DFT results

When ScV2Al4 in I4/mmm is calculated with r2SCAN meta-GGA, the density of electronic states at εF is 0.36 per eV per atom. We ran r2SCAN+U on Rb3MgNi2F9 in P-3m1 and found that its electron band mass is 10.00 m_0. We ran r2SCAN+U on Cr2NiO24P6Ti3 in P1, no. 1 and found that its hole effective mass at 5° from [011] is 5.0 m_0 and its hole effective mass at 4° from [01−1] is 43 m_0. We ran r2SCAN meta-GGA on Co2CsSe2 in I4/mmm, no. 139 and found that its pressure derivative of the band gap is 0.9 meV/GPa, its calculated change in band gap per unit volumetric strain is -0.04 eV, its calculated derivative of the smallest direct gap with respect to ln V is -0.63 eV, its logarithmic volume derivative of the magnetic moment is 0.27 and its incompressibility K is 39.3 GPa.